DFT results

Li2CaP2O7 (space group R32, No. 155) by r²SCAN => distance to the next valence band 0.00 eV